Calculated properties

crystal & symmetry & case & functional & remark & result \\
\hline
3R-NbS2 & - & - & PBEsol+DMFT & - & max. long-lived d moment (PM state) 0.249 μ_B; maximum instantaneous local moment of a d shell 1.690 μ_B; quasiparticle mass renormalisation 1.178 \\
RbCN & Pmmn & - & DFT-PBEsol & - & cell volume per atom 26 A^3/atom \\
Ti2SnGeO8 & Cmmm & - & evGW0@r2SCAN & - & theoretical bandgap energy 3.6 eV \\
Ga4P2AsSb & P3m1 & - & DFT-r2SCAN & - & a-axis lattice constant 4.001 Å; c lattice constant 13.22 Å; density 4.869 g/cm^3; mean distance to the closest neighbouring atom 2.420 Å \\
Ti2AgNiAl2 & P-6m2 & - & WC & - & electronic density of states near the Fermi level (within about 0.2 eV) 0.948 states/eV per atom \\
PdPtNi2Te8 & C2/m & - & HSE06+D3(BJ) & - & ΔHf -0.4 eV/atom \\
RbNa2CuS2 & I4/mmm & - & DFT-r2SCAN & - & cell volume per atom 27 A^3/atom \\
LaAuGa6 & P4/mmm & +2% biaxial strain in the (100) plane & DFT-PBEsol & - & cell volume per atom 20 A^3/atom \\
Sc3Al2GaN6 & P3m1 & - & PET-MAD-S 1.6+D3(BJ) (machine-learned potential) & - & B0 166 GPa \\
Ni2B & I4/mcm & +2% biaxial strain parallel to (001), zero out-of-plane strain & PET-MAD-S 1.6 (machine-learned potential) & - & energy difference ΔE with respect to the unstrained lattice 11.59 meV atom⁻¹; direction-averaged in-plane stress σip (positive for tension) 10.42 GPa \\
Sc2ZnGeO6 & R3 & [11-20]–[1-100] shear strain: +1.8% & DFT-PBEsol & without LO-TO splitting & maximum zone-center phonon frequency (no LO-TO splitting) 650 cm^-1 \\
HfIr2Ga & I4/mmm & -2.4% biaxial strain in the (001) plane & vdW-DF-cx & - & lowest ω_opt(Γ) (< 0 if imaginary) 127.7 cm^-1 \\
Sn3Si4 & R-3m & - & DFT-PBEsol & - & θD from the mean sound velocity 337.1 K \\
VMo6 & R-3m & - & DFT-PBEsol & - & room-temperature resistivity 6 μΩ·cm \\
Mg2ZrAu4Ge & P4/mmm & - & DFT-HSE06 & - & B0 95 GPa \\
NaMoAl2F6 & Fm-3m & at the lattice parameters of NaMoTl2F6 & DFT-HSE06 & - & theoretical bandgap energy 2.2 eV \\